The reaction Ru(tmm)(CO)3 → Ru(tmm)(CO)2* + CO* (Ru(tmm)(CO)3 = tricarbonyl(trimethylenemethane)ruthenium) at a full inhibitor layer of 1,3-diisopropylimidazol-2-ylidene (bound by IiPr → C9H15N2* + ½ H2; 1.9 per nm²) on bare Ru(0001) slab (cell footprint 1.57 nm², gas pressure set to 10 Pa) was studied in transition-state theory on optB88-vdW//r2SCAN+rVV10 (remark: not checked against measurements; a higher saddle may lie on the way; a spectator ligand has slipped on or left its metal; from a constrained structure, not a true saddle; the inhibitors move aside, over an unknown barrier; with estimated vibrations), where its log10 of the rate constant from the adsorbed state in s⁻¹ at 250 °C equals -6.3.
The reaction O-H* + HfCl4 → O-HfCl3* + HCl at a full inhibitor layer of 1,2,4-triazole (bound by triazole + OH* → C2H2N3* + H2O; 4.2 per nm²) on amorphous HfO2 with 6.7 OH per nm² (1.19 nm² cell, gas at 10 Pa) was studied in transition-state theory on ωB97M-V//r2SCAN+rVV10 (remark: not checked against measurements; from a constrained structure, not a true saddle; one patch of a glass that a learned potential made; with estimated vibrations), where its log10 of the rate constant from the adsorbed state in s⁻¹ at 250 °C equals -14.1.
Within transition-state theory on rev-vdW-DF2//r2SCAN+rVV10, the reaction TiCl4 → TiCl4* (between the inhibitors) at a full inhibitor layer of acetylacetone (enol) (bound by Hacac → C5H7O2* + ½ H2; 3.4 per nm²), less one molecule per cell, on bare TiN(100) (1.78 nm² cell, gas at 10 Pa) (remark: not checked against measurements; from a constrained structure, not a true saddle; the adsorbed precursor is ionized, so this holds only at about one per cell; the top may be a constrained point on the way into the layer; with estimated vibrations) is found to have a log10 of the rate constant from the adsorbed state in s⁻¹ at 250 °C of 8.9.
Within transition-state theory on optB88-vdW//r2SCAN+rVV10, the reaction [C4H9S]* + RuCpEt(CO)2 → Et* + [C4H9S]Ru(C5H5)(CO)2 (RuCpEt(CO)2 = dicarbonyl(cyclopentadienyl)(ethyl)ruthenium) at a full inhibitor layer of butanethiol (bound by BuSH → C4H9S* + ½ H2; 6.1 per nm²), less one molecule per cell, on bare Cu(111) slab (cell footprint 1.48 nm², gas pressure set to 10 Pa) (remark: not checked against measurements; from a constrained structure, not a true saddle; with estimated vibrations) is found to have a log10 of the rate constant from the adsorbed state in s⁻¹ at 250 °C of -30.5.